First-principles data

Crystal; Space group; Case; Theory; Remark; Result
tetragonal zirconium dioxide; -; -3.6% biaxial strain in the (110) plane; MACE-MPA-0 (machine-learned potential); -; "E(ε) − E(0) 41.68 meV/atom; avg. in-plane stress (+ = tension) -17.11 GPa"
4H-silicon carbide; -; +4.5% biaxial strain in the (0001) plane; SevenNet-0 (machine-learned potential); -; "E(ε) − E(0) 59.04 meV/atom; avg. in-plane stress (+ = tension) 18.99 GPa"
ordered Cd₀.₇₅Zn₀.₂₅S; Cm; +2.4% uniaxial strain along [100], other dimensions held; MACE-MPA-0 (machine-learned potential); -; "E(ε) − E(0) 3.625 meV/atom; σ (uniaxial, tension positive) 1.948 GPa"
Zn2TeSe; P-4m2; +0.5% biaxial strain in the (100) plane; PET-MAD-S 1.6 (machine-learned potential); -; "E(ε) − E(0) 0.380 meV/atom; avg. in-plane stress (+ = tension) 0.495 GPa"
Ag₃In₄Sb; Pm; +1.5% shear strain between [100] and [010]; SevenNet-l3i5 (machine-learned potential); -; "E(ε) − E(0) 0.164 meV/atom; shearing stress 0.141 GPa"
PdNi₃Ge₂Si₂; Pm; +2.4% biaxial strain in the (100) plane, other dimensions held; GGA-PBEsol; doubtful; E(ε) − E(0) 15.66 meV/atom
RbAu (rubidium auride); Pm3̄m; -4.5% biaxial strain in the (001) plane; r²SCAN; -; "E(ε) − E(0) 11.91 meV/atom; avg. in-plane stress (+ = tension) -1.210 GPa"
Mg₄HfSiO₈; C2/m; +2% uniaxial strain along [010]; PET-OMAD-S (machine-learned potential); -; "E(ε) − E(0) 1.914 meV/atom; σ (uniaxial, tension positive) 2.691 GPa"
ZrTiNbN₃; Imm2; -1.5% uniaxial strain along [100]; PET-OMAD-S (machine-learned potential); -; "E(ε) − E(0) 2.226 meV/atom; σ (uniaxial, tension positive) -4.590 GPa"
ZnSiO₃ (zinc metasilicate); Imm2; +2.4% biaxial strain in the (100) plane; MACE-MPA-0 (machine-learned potential); -; "E(ε) − E(0) 12.33 meV/atom; avg. in-plane stress (+ = tension) 8.452 GPa"
ordered In₀.₅Ga₁.₅O₃; Cm; +3% biaxial strain in the (001) plane; GFN1-xTB (tight binding); -; "E(ε) − E(0) 14.88 meV/atom; avg. in-plane stress (+ = tension) 6.413 GPa"
monoclinic sodium carbonate; -; -1.2% biaxial strain in the (001) plane; GGA-PBE; -; "E(ε) − E(0) 1.403 meV/atom; avg. in-plane stress (+ = tension) -1.364 GPa"
Ti₇CN₆; R3̄m; +2.4% uniaxial strain along [0001]; GFN1-xTB (tight binding); -; "E(ε) − E(0) 4.841 meV/atom; σ (uniaxial, tension positive) 6.725 GPa"
Janus SnSSe; -; -1% biaxial strain in the (0001) plane; PBEsol+D3(BJ); -; "E(ε) − E(0) 2.047 meV/atom; avg. in-plane stress (+ = tension) -1.405 GPa"
Ti₄CN₃; Cmmm; +1.6% uniaxial strain along [001]; GFN1-xTB (tight binding); -; "E(ε) − E(0) 2.246 meV/atom; σ (uniaxial, tension positive) 4.531 GPa"
CdI₂ (cadmium iodide); -; sheet, +2.25% biaxial strain in its plane; WC; -; "E(ε) − E(0) 5.935 meV/atom; mean in-plane stress (σ_xx + σ_yy)/2 (negative in compression) 0.771 N/m"
ScIn₂GaO₆; R3; +1.5% biaxial strain in the (10-10) plane; GGA-PBEsol; -; "E(ε) − E(0) 3.865 meV/atom; avg. in-plane stress (+ = tension) 3.780 GPa"
Ta₂Nb₂VMoN₆; P6̄; +3% uniaxial strain along [0001]; PET-OMAD-S (machine-learned potential); -; "E(ε) − E(0) 14.84 meV/atom; σ (uniaxial, tension positive) 14.62 GPa"
tetragonal perovskite SRO; I4/mcm; +1.6% biaxial strain in the (001) plane, other dimensions held; MACE-MPA-0 (machine-learned potential); -; "E(ε) − E(0) 6.547 meV/atom; avg. in-plane stress (+ = tension) 5.043 GPa"
ordered Cd₀.₅Zn₀.₅O; P4̄m2; -2.4% biaxial strain in the (001) plane; LDA; -; "E(ε) − E(0) 3.171 meV/atom; avg. in-plane stress (+ = tension) -1.602 GPa"
Nb₃Mo₃Al₂; R32; +1% biaxial strain in the (0001) plane; PET-OMat-S (machine-learned potential); -; "E(ε) − E(0) 2.433 meV/atom; avg. in-plane stress (+ = tension) 2.323 GPa"
NbRuCoAl; P4mm; -1.6% biaxial strain in the (001) plane; SevenNet-0 (machine-learned potential); doubtful: it relaxed to a cell whose proportions differ from the given one's by over 8%; "E(ε) − E(0) 2.654 meV/atom; avg. in-plane stress (+ = tension) -1.926 GPa"
CsRbO; F4̄3m; -1.5% biaxial strain in the (001) plane, other dimensions held; GGA-PBEsol; -; "E(ε) − E(0) 3.196 meV/atom; avg. in-plane stress (+ = tension) -1.179 GPa"
ordered W₀.₈₇₅Mo₀.₁₂₅; P4̄m2; -3% uniaxial strain along [110]; GFN1-xTB (tight binding); -; "E(ε) − E(0) 7.233 meV/atom; σ (uniaxial, tension positive) -4.014 GPa"
hexagonal chromium disilicide; -; +3% uniaxial strain along [0001]; vdW-DF-cx; -; "E(ε) − E(0) 11.64 meV/atom; σ (uniaxial, tension positive) 10.35 GPa"
Cd₆Se₅Te; Cm; +0.8% biaxial strain in the (100) plane; LDA; -; "E(ε) − E(0) 0.699 meV/atom; avg. in-plane stress (+ = tension) 0.585 GPa"
Hf4Zr3Mn; Pmm2; +3.38% shear strain between [001] and [010]; MACE-MPA-0 (machine-learned potential); -; "E(ε) − E(0) 1.720 meV/atom; shearing stress 0.737 GPa"
Zr₂Ni₂ZnGe; Amm2; +2% uniaxial strain along [010]; MACE-MPA-0 (machine-learned potential); -; "E(ε) − E(0) 3.004 meV/atom; σ (uniaxial, tension positive) 3.074 GPa"
PtPdSi2; P21/m; +1.5% shear strain between [010] and [001]; SevenNet-l3i5 (machine-learned potential); -; "E(ε) − E(0) 0.369 meV/atom; shearing stress 0.511 GPa"
Ti2SiTe6; C2/m; +2% biaxial strain in the (001) plane; PBE+D3(BJ); doubtful; E(ε) − E(0) 6.077 meV/atom
scheelite-type CaMoO4; I41/a; -0.5% biaxial strain in the (001) plane; r²SCAN; -; "E(ε) − E(0) 0.371 meV/atom; avg. in-plane stress (+ = tension) -0.924 GPa"
LaYSc₂O₆; I4̄2m; +1% biaxial strain in the (110) plane; MACE-MPA-0 (machine-learned potential); -; "E(ε) − E(0) 2.773 meV/atom; avg. in-plane stress (+ = tension) 3.354 GPa"